crystal, system, functional, remark, result
amorphous InGaZnO4, "O atom (of a hydroxyl; neighbours Ga at 1.96 Å (which has 4 O), Zn at 2.03 Å (4 O), Zn at 2.32 Å (4 O); H at 0.974 Å; 0.97 Å from the defect) at an O vacancy holding two H (charge +2; as one H on metal and a hydroxyl; the missing O was bonded to 1 Ga and 3 Zn; nearest metals Zn at 1.8 Å, Zn at 1.9 Å, Zn at 2.7 Å, Ga at 3.1 Å and In at 3.4 Å)", LAK on r²SCAN geometries, "such values missed their lab check; a learned potential made the glass; the sign means little, as η is near 1", NQCC C_Q for ¹⁷O -5.58 MHz; EFG asymmetry parameter η 0.84
a-InGaZnO (In:Ga:Zn = 2:1:2), "O atom (bonded to 3 In and 1 Zn; 2.59 Å from the defect) at interstitial H (charge +1; as a hydroxyl; nearest metals Zn at 2.4 Å, In at 2.5 Å, Ga at 2.5 Å, Ga at 2.5 Å and Zn at 2.6 Å)", LAK on r²SCAN geometries, "such values missed their lab check; a learned potential made the glass; the sign means little, as η is near 1", NQCC C_Q for ¹⁷O -1.70 MHz
a-InGaZnO (In:Ga:Zn = 3:2:1), "O atom (bonded to 3 In and 1 Ga; 3.49 Å from the defect) at interstitial H (charge +1; as a hydroxyl; nearest metals In at 2.4 Å, In at 2.6 Å, Ga at 2.6 Å, Ga at 2.6 Å and Zn at 2.7 Å)", LAK on r²SCAN geometries, "such values missed their lab check; a learned potential made the glass; the sign means little, as η is near 1", NQCC C_Q for ¹⁷O 1.64 MHz
amorphous In-Ga-Zn oxide (In:Ga:Zn = 1:1:2), "O atom (bonded to 2 In and 2 Zn; 2.51 Å from the defect) at an O vacancy (charge +2; the missing O was bonded to 1 In and 3 Zn; nearest metals Zn at 2.0 Å, Zn at 2.0 Å, Zn at 2.3 Å, In at 2.4 Å and In at 3.3 Å)", LAK on r²SCAN geometries, such values missed their lab check; a learned potential made the glass; includes a lasting rearrangement of the glass, NQCC C_Q for ¹⁷O 1.93 MHz
amorphous In-Ga-Zn oxide (In:Ga:Zn = 3:1:2), "O atom (bonded to 1 In and 2 Ga at 1.84 to 2.12 Å), defect-free, quenched sample 6", LAK on r²SCAN geometries, such values missed their lab check; a learned potential made the glass, NQCC C_Q for ¹⁷O 4.83 MHz
a-InGaZnO (In:Ga:Zn = 1:3:2), "O atom (bonded to 2 Ga and 1 Zn; to 1 In, 2 Ga and 1 Zn without the defect; 1.71 Å from the defect) at an O vacancy holding two H (charge +2; as one H on metal and a hydroxyl; the missing O was bonded to 1 Ga and 3 Zn; nearest metals Ga at 1.7 Å, Zn at 2.1 Å, Zn at 2.2 Å, Zn at 2.7 Å and Ga at 3.0 Å)", DFT-r2SCAN, such values missed their lab check; a learned potential made the glass; includes a lasting rearrangement of the glass, NQCC C_Q for ¹⁷O 3.25 MHz; EFG asymmetry parameter η 0.64
"indium zinc oxide (amorphous, 2 In per 1 Zn)", "O atom (bonded to 4 In; 3.23 Å from the defect) at interstitial H (charge -1; as a hydroxyl; nearest metals Zn at 2.6 Å, In at 2.7 Å, In at 2.8 Å, Zn at 2.9 Å and In at 3.1 Å)", HSE06 on r²SCAN geometries, "such values missed their lab check; a learned potential made the glass; it may ionize in a larger cell; metals trap two of the electrons, and in HSE06 such forms are almost never as stable as charge +1", NQCC C_Q for ¹⁷O -1.23 MHz
"indium gallium oxide (amorphous, 1 In per 5 Ga)", "O atom (bonded to 3 Ga; 3.87 Å from the defect) at an O vacancy (charge +2; the missing O was bonded to 3 Ga; nearest metals Ga at 2.1 Å, Ga at 2.6 Å, Ga at 2.7 Å, Ga at 3.1 Å and Ga at 3.4 Å)", HSE06 on r²SCAN geometries, such values missed their lab check; a learned potential made the glass; includes a lasting rearrangement of the glass, NQCC C_Q for ¹⁷O 4.99 MHz
"indium gallium oxide (amorphous, 1 In per 2 Ga)", "O atom (bonded to 2 Ga; to 1 In and 2 Ga without the defect; 1.58 Å from the defect) at interstitial H (charge +1; as a hydroxyl; nearest metals Ga at 2.3 Å, In at 2.5 Å, Ga at 2.7 Å, Ga at 2.8 Å and In at 3.1 Å)", HSE06 on r²SCAN geometries, such values missed their lab check; a learned potential made the glass, NQCC C_Q for ¹⁷O -5.75 MHz
amorphous Ga2O3, "O atom (bonded to 4 Ga; to 3 Ga without the defect; 3.77 Å from the defect) at an O vacancy holding one H (charge -1; as H on metal; the missing O was bonded to 3 Ga; nearest metals Ga at 1.7 Å, Ga at 1.9 Å, Ga at 2.2 Å, Ga at 2.7 Å and Ga at 3.2 Å)", LAK on r²SCAN geometries, "such values missed their lab check; a learned potential made the glass; metals trap two of the electrons, and in HSE06 such forms are almost never as stable as charge +1", NQCC C_Q for ¹⁷O -3.08 MHz
amorphous Ga-Zn oxide (Ga:Zn = 1:5), "O atom (bonded to 1 Ga and 3 Zn; 3.52 Å from the defect) at an O vacancy holding one H (charge +1; as H on metal; the missing O was bonded to 1 Ga and 2 Zn; nearest metals Ga at 1.9 Å, Zn at 2.0 Å, Zn at 2.6 Å, Zn at 2.8 Å and Zn at 2.9 Å)", HSE06 on r²SCAN geometries, such values missed their lab check; a learned potential made the glass; includes a lasting rearrangement of the glass, NQCC C_Q for ¹⁷O -3.30 MHz
amorphous In-Zn oxide (In:Zn = 1:3), "O atom (bonded to 2 In and 2 Zn; 3.25 Å from the defect) at an O vacancy holding one H (charge +1; as H on metal; the missing O was bonded to 1 In and 3 Zn; nearest metals Zn at 1.9 Å, Zn at 2.0 Å, In at 2.3 Å, Zn at 2.4 Å and Zn at 3.1 Å)", HSE06 on r²SCAN geometries, "such values missed their lab check; a learned potential made the glass; the sign means little, as η is near 1", NQCC C_Q for ¹⁷O -1.51 MHz
a-InGaZnO (In:Ga:Zn = 2:1:1), "O atom (bonded to 2 In and 2 Zn at 2.09 to 2.28 Å), defect-free, quenched sample 5", DFT-r2SCAN, such values missed their lab check; a learned potential made the glass, NQCC C_Q for ¹⁷O -4.35 MHz; EFG asymmetry parameter η 0.32
"indium gallium oxide (amorphous, 3 In per 1 Ga)", "O atom (bonded to 1 In and 2 Ga; 2.27 Å from the defect) at interstitial H (charge -1; as H on metal; nearest metals Ga at 1.7 Å, In at 1.7 Å, Ga at 2.6 Å, In at 2.9 Å and In at 3.4 Å)", HSE06 on r²SCAN geometries, such values missed their lab check; a learned potential made the glass; usually not the lowest form at this charge; includes a lasting rearrangement of the glass, NQCC C_Q for ¹⁷O 4.56 MHz
"indium gallium oxide (amorphous, 1 In per 1 Ga)", "O atom (bonded to 3 In; to 3 In and 1 Ga without the defect; 3.04 Å from the defect) at an O vacancy holding one H (charge -1; as H on metal; the missing O was bonded to 4 In; nearest metals In at 2.1 Å, In at 2.3 Å, In at 2.3 Å, In at 2.6 Å and Ga at 3.1 Å)", DFT-r2SCAN, "such values missed their lab check; a learned potential made the glass; it may ionize in a larger cell; metals trap two of the electrons, and in HSE06 such forms are almost never as stable as charge +1", NQCC C_Q for ¹⁷O 3.94 MHz; EFG asymmetry parameter η 0.50
a-InGaZnO (In:Ga:Zn = 1:2:1), "O atom (bonded to 1 In and 3 Zn at 1.90 to 2.23 Å), defect-free, quenched sample 1", LAK on r²SCAN geometries, such values missed their lab check; a learned potential made the glass, NQCC C_Q for ¹⁷O 1.12 MHz
amorphous In2O3, "O atom (bonded to 4 In; 2.22 Å from the defect) at interstitial H (charge -1; as a hydroxyl; nearest metals In at 2.5 Å, In at 2.5 Å, In at 2.6 Å, In at 2.8 Å and In at 2.8 Å)", DFT-r2SCAN, "such values missed their lab check; a learned potential made the glass; it may ionize in a larger cell; metals trap two of the electrons, and in HSE06 such forms are almost never as stable as charge +1; includes a lasting rearrangement of the glass; the sign means little, as η is near 1", NQCC C_Q for ¹⁷O 1.15 MHz; EFG asymmetry parameter η 0.99
"indium zinc oxide (amorphous, 1 In per 1 Zn)", "O atom (bonded to 2 In and 2 Zn; 3.55 Å from the defect) at an O vacancy (charge 0; the missing O was bonded to 4 In; nearest metals In at 1.9 Å, In at 2.1 Å, In at 2.2 Å, In at 2.4 Å and Zn at 3.5 Å)", HSE06 on r²SCAN geometries, such values missed their lab check; a learned potential made the glass; it may ionize in a larger cell, NQCC C_Q for ¹⁷O -4.32 MHz
"gallium zinc oxide (amorphous, 5 Ga per 1 Zn)", "O atom (bonded to 4 Ga; to 3 Ga without the defect; 2.63 Å from the defect) at an O vacancy holding one H (charge +1; as H on metal; the missing O was bonded to 3 Ga; nearest metals Ga at 1.7 Å, Ga at 1.8 Å, Ga at 2.2 Å, Ga at 3.5 Å and Ga at 3.5 Å)", HSE06 on r²SCAN geometries, such values missed their lab check; a learned potential made the glass, NQCC C_Q for ¹⁷O 3.06 MHz
a-InGaZnO (In:Ga:Zn = 5:1:3), "O atom (bonded to 2 In, 1 Ga and 1 Zn; 2.86 Å from the defect) (the higher in coupling of 2 such) at an O vacancy holding one H (charge +1; as H on metal; the missing O was bonded to 2 In and 1 Zn; nearest metals In at 2.1 Å, In at 2.1 Å, Zn at 2.2 Å, In at 3.2 Å and Zn at 3.2 Å)", DFT-r2SCAN, such values missed their lab check; a learned potential made the glass, NQCC C_Q for ¹⁷O 2.82 MHz; EFG asymmetry parameter η 0.19
"gallium zinc oxide (amorphous, 1 Ga per 2 Zn)", "O atom (bonded to 1 Ga and 3 Zn; 3.90 Å from the defect) at interstitial H (charge -1; as H on metal; nearest metals Zn at 1.6 Å, Zn at 1.8 Å, Ga at 2.8 Å, Ga at 2.9 Å and Ga at 3.1 Å)", LAK on r²SCAN geometries, such values missed their lab check; a learned potential made the glass; usually not the lowest form at this charge, NQCC C_Q for ¹⁷O -2.54 MHz
a-InGaZnO (In:Ga:Zn = 2:2:1), "O atom (bonded to 2 In, 1 Ga and 1 Zn; 3.22 Å from the defect) at interstitial H (charge -1; as a hydroxyl; nearest metals Ga at 2.4 Å, In at 2.4 Å, Zn at 2.5 Å, Zn at 2.7 Å and In at 3.1 Å)", HSE06 on r²SCAN geometries, "such values missed their lab check; a learned potential made the glass; metals trap two of the electrons, and in HSE06 such forms are almost never as stable as charge +1; includes a lasting rearrangement of the glass", NQCC C_Q for ¹⁷O 2.65 MHz
a-InGaZnO (In:Ga:Zn = 4:2:3), "O atom (bonded to 1 In, 1 Ga and 2 Zn; 3.77 Å from the defect) at interstitial H (charge +1; as a hydroxyl; nearest metals Zn at 2.3 Å, Zn at 2.4 Å, In at 2.7 Å, In at 2.8 Å and Ga at 2.9 Å)", HSE06 on r²SCAN geometries, such values missed their lab check; a learned potential made the glass; the structure isn't a minimum in HSE06; includes a lasting rearrangement of the glass, NQCC C_Q for ¹⁷O 5.51 MHz
a-InGaZnO (In:Ga:Zn = 1:3:6), "O atom (bonded to 1 Ga and 2 Zn; 3.07 Å from the defect) at an O vacancy holding two H (charge +2; as one H on metal and a hydroxyl; the missing O was bonded to 1 Ga and 3 Zn; nearest metals Ga at 1.8 Å, Zn at 2.1 Å, Zn at 2.3 Å, Zn at 2.8 Å and Zn at 3.3 Å)", LAK on r²SCAN geometries, such values missed their lab check; a learned potential made the glass; the structure isn't a minimum in HSE06, NQCC C_Q for ¹⁷O 3.77 MHz